compound	case	method	remark	result
amorphous Si4O5N2	reaction Si-O + H2 → Si-H + H-O of one molecule with one Si-O bond, at one 1.65 Å bond picked as typical, with the attacked Si bonded to 2 O and 2 N, and the leaving O to 2 Si at an angle of 139° to the bond, with the molecule beside it, before it reacts	r2SCAN+rVV10	a learned potential made the glass	net Bader charge of the silicon atom under attack 3.18 e; net atomic charge of the leaving O from Bader analysis -1.64 e; Bader charge on the attacking H atom of the molecule -0.02 e; partial charge (Bader) on the transferred H 0.02 e
gaseous ZnCl(OiPr)	name: chloro(isopropoxo)zinc	binary-encounter-Bethe (BEB) theory on G0W0 levels//ωB97X-D3(BJ)	not checked against measurements	total ionization cross section at an incident electron energy of 12 eV 0.307 Å²; total ionization cross section at an incident electron energy of 15 eV 1.85 Å²; total ionization cross section at an incident electron energy of 20 eV 5.29 Å²; total ionization cross section at an incident electron energy of 30 eV 10.4 Å²; total ionization cross section at an incident electron energy of 50 eV 14.9 Å²; total ionization cross section at an incident electron energy of 70 eV 16.1 Å²
the second transition state in the aqueous cleavage of the Ga-O bond of Ga(OH)2(H2O)-OSn(OH)3 (a cluster model of an oxide of In, Ga, Zn or Sn, such as IGZO or ITO) by HF2⁻	3 further explicit waters, etchant at 1 mol/L, a path on which the metal first binds the new group; at this point: Ga-F forms and H transfer	B3LYP-D4/C-PCM	-	internuclear distance of the scissile Ga–O bond to the leaving group 1.893 Å; absolute value of the imaginary frequency 74 1/cm; d(Ga–F) of the forming bond 2.702 Å; bond angle between the attacking and departing groups 79 degrees
gaseous ZnMe2(OMe2)	name: (dimethyl ether)dimethylzinc	binary-encounter-Bethe (BEB) theory on G0W0 levels//ωB97X-D3(BJ)	not checked against measurements	electron energy at the ionization cross section maximum 80 eV